Simulation summary

crystal; space group; case; theory; surface energy [J/m²]; lab value
Sb4Se3S3; Pmc21; (010) surface, ending in S over Sb, Se, Se and Sb; r²SCAN+rVV10; 0.40; -
C14 HfFe2; P63/mmc; (10-10) surface, ending in Hf2Fe over 2 Fe; DFT-r2SCAN; 2.52; -
Sr3ScCrO6; R-3c; (10-11) surface, ending in half a plane of Cr over O; r²SCAN+U; 1.75; -
tetragonal platinum aluminum phosphide (Pt₅AlP); No. 123; (100) facet, top layer a half layer of Pt₂Al, then Pt₃P; DFT-r2SCAN; 1.86; -
orthorhombic Li₄Ba₃Bi₄ intermetallic; No. 71; (121) facet, top layer Li, then Bi; r²SCAN+rVV10; 0.60; -
orthorhombic titanium cobalt phosphide (TiCoP); No. 62; (001) facet, top layer Co, then P; DFT-r2SCAN; 2.70; -
tetragonal yttrium gold silicide (YAu₂Si₂); No. 139; (101) facet, top layer a half layer of Y, then Au; DFT-r2SCAN; 1.12; -
triclinic strontium silver bismuth fluoride (SrAg₂BiF₈); No. 2; (012) facet, top layer F, then F, F and F; DFT-r2SCAN; 0.28; -
Ti3W; P21/m; (20-3) surface, ending in Ti (out of Ti3W) over Ti2W (out of Ti3W) and Ti3W; DFT-r2SCAN; 2.08; -
SrAu3Al2; Pnma; (101) surface, ending in 2 Au over Sr and 2 Al; DFT-r2SCAN; 0.99; -
wurtzite indium monophosphide(213̄0) surface; No. 186; top layer InP, then InP; r²SCAN+rVV10; 0.78; InP (F-43m): surface energy = 0.86 J/m² (single crystal, (110) face, indentation bend fracture)
cubic lutetium ruthenium oxide (Lu₂Ru₂O₇); No. 227; (100) facet, top layer a half layer of Lu₂Ru₂, then O; DFT-r2SCAN; 2.18; -
cubic yttrium gallium carbide (Y₃GaC); No. 221; (110) facet, top layer a half layer of Y, then YGaC; DFT-r2SCAN; 1.27; -
monoclinic calcium nitride (CaN); No. 12; (001) facet, top layer Ca, then N; DFT-r2SCAN; 0.77; -
cubic Ti₄ON₃(110) surface; No. 221; top layer a half layer of Ti₂N₂, then Ti₂ON; DFT-r2SCAN; 2.03; -
C15 CaPd2; Fd-3m; (100) surface, ending in half a plane of Ca over 2 Pd; DFT-r2SCAN; 1.23; -
olivine FePO4; Pnma; (010) surface, ending in O over FePO2; r²SCAN+U; 0.44; -
tetragonal ZrAlSbO₆(110) surface; No. 102; top layer 2 O, then O; DFT-r2SCAN; 1.26; -
trigonal scandium aluminum fluoride (Sc₂AlF₉); No. 164; (011̄1) facet, top layer a half layer of F, then F and Sc₂AlF₆; DFT-r2SCAN; 0.83; -
trigonal calcium zinc nitride (CaZn₂N₂); No. 164; (0001) facet, top layer Zn, then N; DFT-r2SCAN; 0.93; -
epsilon-copper(I) antimonide(001) surface; No. 59; top layer Sb, then Cu; DFT-r2SCAN; 0.35; -
orthorhombic titanium indium nitride (Ti₄InN); No. 63; (100) facet, top layer Ti₄InN, then Ti₄InN; DFT-r2SCAN; 1.64; -
monoclinic rubidium iron oxide (Rb₈Fe₂O₇); No. 14; (100) facet, top layer O, then Rb; r²SCAN+U; 0.42; -
triclinic C₂₀H₄₄Li₂N₄(100) surface; No. 2; top layer H (out of 3 H), then 2 H (out of 3 H) and CH; r²SCAN+rVV10; 0.09; -